Computed values

With r2SCAN meta-GGA, we obtain for CaAcPH2 [Cmcm, No. 63] an electron effective mass along c of 0.25 m_e, an electron effective mass along [010] of 0.47 m_e and an electron effective mass along [100] of 0.47 m_e. With r2SCAN meta-GGA, we obtain for Rb3La3PuO8 [R-3m, No. 166] an effective mass of conduction electrons within the a–b plane of 6.9 m_e. Calculations on 1T-titanium disulfide [P-3m1, No. 164] with r2SCAN+rVV10 yield an effective mass of conduction electrons within the a–b plane of 0.53 m_e and an electron effective mass along c of 1.3 m_e. When TiS2 (P-3m1) is measured, the electron mass is 1.5 m_e (C6 (CdI2 type), 9e+20 carriers per cm³, 298 K, n-type, slightly Ti-rich). Calculations on C10H10N4OS [P-1, No. 2] with r2SCAN+rVV10 yield an effective electron mass at 12° to the [1−10] direction of 1.2 m_e, an effective electron mass at 7° to the [110] direction of 5.2 m_e and an electron effective mass in a direction tilted 4 degrees from the perpendicular to the ab plane of 14 m_e. With r2SCAN+U, we obtain for orthorhombic Ni4Nb2O9 [Pbcn, No. 60] an electron effective mass along [100] of 4.1 m_e, an electron effective mass along c of 4.2 m_e and an electron effective mass along [010] of 7.6 m_e. Calculations on RaFe2S4 [I4/m] with r2SCAN meta-GGA yield an effective mass of conduction electrons within the a–b plane of 3.7 m_e and an electron effective mass along c of 2.9 m_e. With r2SCAN+rVV10, we obtain for CsRb2CuCl5 [Ibam, No. 72] an electron effective mass along c of 30 m_e and an electron effective mass along [100] of 39 m_e. Calculations on BaCoRuO6 [P312, No. 149] with r2SCAN+U yield an effective mass of conduction electrons within the a–b plane of 1.4 m_e and an electron effective mass along c of 14 m_e. Calculations on Sr2RhIrO8 [P-1, No. 2] with r2SCAN meta-GGA yield a me* at 14° from the (010) plane normal of 3.1 m_e, an effective electron mass at 25° to the a* axis of 14 m_e and an effective electron mass at 18° to the [101] direction of 28 m_e. With r2SCAN meta-GGA, we obtain for Y2Ag2Se3S [Cm, No. 8] a me* (3° from [001]) of 0.34 m_e, an electron effective mass along [010] of 0.41 m_e and an effective electron mass at 3° to the a* axis of 0.71 m_e. With r2SCAN+U, we obtain for ZnMnTi2O6 [R3] an effective mass of conduction electrons within the a–b plane of 3.9 m_e and an electron effective mass along c of 10 m_e. With r2SCAN+U, we obtain for Mg2ScWO6 [P1, No. 1] a me* (2° from [001]) of 2.2 m_e, an effective electron mass at 8° to the [1−10] direction of 25 m_e and an effective electron mass at 10° to the [11−1] direction of 42 m_e. Calculations on C18H6Ca3O12 [R-3, No. 148] with r2SCAN+rVV10 yield an effective mass of conduction electrons within the a–b plane of 7.9 m_e and an electron effective mass along c of 14 m_e. Calculations on MnIn2Se2S2 [C2, No. 5] with r2SCAN+rVV10 yield an electron m* at 21° relative to the a axis of 0.24 m_e, an electron effective mass in a direction tilted 21 degrees from the perpendicular to the ab plane of 0.28 m_e and an electron effective mass along [010] of 0.29 m_e. Calculations on CaTiO3 [P4mm] with r2SCAN meta-GGA yield an effective mass of conduction electrons within the a–b plane of 0.50 m_e and an electron effective mass along c of 9.9 m_e. Calculations on Bi2Ge3Te6 [R-3m, No. 166] with r2SCAN+rVV10 yield an effective mass of conduction electrons within the a–b plane of 0.20 m_e and an electron effective mass along c of 0.98 m_e.